Simulation summary

We ran HSE06 on Te on Si's site next to interstitial O in diamond cubic Si in Fd-3m (charge +1, spin 1/2, about Cs symmetry, nucleus: Si with 4 Si at 2.35 to 2.36 Å, 5.75 Å from the atom with the most spin, mean of 2 alike, the lower in isotropic coupling's size of 2 such) (remark: probably depends on the cell's size) and found that its Voronoi spin population of the atom is 0.009 electrons, its net s-electron spin within the atom's projector augmented-wave sphere is 0.002 electrons and its p-projected spin magnetization within the atom's PAW sphere is 0.002 electrons. We ran HSE06 on a complex of In substituting for Hf and a Li interstitial defect in monoclinic HfO2 in P2_1/c, no. 14 (charge +1, spin 1/2, about C1 symmetry, nucleus: Hf with 7 O at 2.05 to 2.24 Å, 3.56 Å from the atom with the most spin) and found that its Voronoi spin population of the atom is -0.006 electrons and its atomic d spin population ρ_d (PAW sphere) is -0.006 electrons. When Pt substituting for In in InP (charge +1, spin 1, about Cs symmetry, nucleus: In with 4 P at 2.55 to 2.59 Å, 4.18 Å from the atom with the most spin, mean of 2 alike) is calculated with DD-PBE0 on HSE06 geometries (remark: the ground state is unsure), the Voronoi spin population of the atom is 0.023 electrons. When B on Si's site next to Cl on C's site in 4H-SiC in P63mc (4H polytype, charge +1, spin 1/2, on the hexagonal site of C and the quasi-cubic site of Si, about C1 symmetry, nucleus: Cl with 3 Si at 2.20 to 2.48 Å and 1 B at 2.36 Å, part of the defect, 2.48 Å from the atom with the most spin) is calculated with r²SCAN on HSE06 geometries, the Voronoi spin population of the atom is 0.019 electrons.